Crystal & Space group & System & Method & Substitution energy [eV] \\
\hline
TiWP$_{2}$ & P$\bar{3}$m1 & Mo$_{\mathrm{W}}$ center, 1 in every 9 substituted & hybrid DFT (HSE06) & -0.46 \\